First-principles data

crystal	symmetry	case	theory	remark	result
NbMoSi4C6	Pmm2	-	DFT-HSE06	-	heat of formation 0.03 eV per atom
O8Pd4Sr	R-3m, No. 166	-	DFT-HSE06	-	volume 15.1 Å³ per atom
RbAg2H2F	I4/mmm	-	SevenNet-l3i5 (machine-learned potential)	-	volume 15.9 Å³ per atom
MgNbNiRu	F-43m, No. 216	-	DFT-PBEsol	without LO-TO splitting	highest optical phonon frequency at Γ 327 cm^-1
Fr2I6KLa	Fm-3m, No. 225	-	DFT-r2SCAN	without LO-TO splitting	highest optical phonon frequency at Γ 147 cm^-1
HgMg4Se2Te3	Imm2, No. 44	using the Mg4MnSe2Te3 cell parameters	HSEsol	-	calculated bandgap 1.98 eV
Ba6S5Te	C2/m, No. 12	-	DFT-PBEsol	-	B0 43 GPa
HfPd5	Cmmm, No. 65	-	DFT-PBEsol	-	volume 15.2 Å³ per atom
Cu3Ir2Pt	P-6m2, No. 187	+0.75% (0001) biaxial strain	HSE03	-	calculated bandgap 0.00 eV
CrFe3Zr2	R-3m, No. 166	-	DFT-PBEsol	not the ground state	net magnetic moment μ 0.29 Bohr magnetons per atom
Br2I2OTe	C2/m, No. 12	-	rVV10	-	frequency of the lowest Γ-point optical mode (negative values denote imaginary frequencies) -290.8 cm^-1
Ca2Rh3Ni	R-3m	+1% uniaxial strain along [1-100]	DFT-r2SCAN	-	mean lateral strain ε_lat -0.317 %